DFT results

Task: estimate the PBEsol on r2SCAN+rVV10 geometries result for Ruddlesden-Popper Sr2TiO4 with 2 La_Sr + 2 Al_Ti in a supercell of 4 formula units (lowest arrangement found, stress-free, space group Pmma, the ideal Ruddlesden-Popper cell's axes a ≤ b) (remark: not checked against measurements).
Answer: mean Z*aa(La) 3.90 e, ⟨Z*bb⟩ of La 3.90 e, mean lanthanum Born dynamical charge along c 4.11 e, mean Z*aa(Sr) 2.41 e, ⟨Z*bb⟩ of Sr 2.41 e and mean strontium Born dynamical charge along c 2.73 e